First-principles data

When the (110) surface plane of NbO₂ (space group I4₁/a, No. 88) (top layer O, then O and Nb) is calculated with r2SCAN, the surface energy per unit area is 1.11 J/m².
We ran r2SCAN on the (110) surface plane of Ba₃ZnON₂ (space group P4/mmm, No. 123) (top layer Ba₃ZnON₂, then Ba₃ZnON₂) and found that its surface energy per unit area is 0.39 J/m².
We ran r2SCAN+rVV10 on the (101̄0) surface plane of Pb₂Bi₂Te₅ (space group P3̄m1, No. 164) (top layer a half layer of Pb₂Te, then BiTe₂) and found that its surface energy per unit area is 0.54 J/m².
When the (1-10) surface of C12H24Br2FeN24O6 (space group P-1) (ending in H (out of 3 H) over BrO, 2 H (out of 3 H) and H) is calculated with r2SCAN+rVV10, the surface energy per unit area is 0.26 J/m².
When the (0001) surface plane of InNb₃S₆ (space group P6₃/mcm, No. 193) (top layer a half layer of In, then 3 S) is calculated with r2SCAN, the surface energy per unit area is 0.09 J/m².
We ran r2SCAN on the (100) surface plane of BaSr₂GaO₄F (space group I4/mcm, No. 140) (top layer Sr, then 2 O) and found that its surface energy per unit area is 1.20 J/m².
We ran r2SCAN+rVV10 on the (0001) surface plane of HfTi₂Te₆ (space group P3̄1m, No. 162) (top layer 3 Te, then HfTi₂) and found that its surface energy per unit area is 0.18 J/m².
When the (010) surface plane of Pb₅ZrTi₄O₁₅ (space group Cmm2, No. 35) (top layer a half layer of O, then PbTiO, 2 O, PbTiO, 2 O and PbZrO) is calculated with r2SCAN, the surface energy per unit area is 1.07 J/m².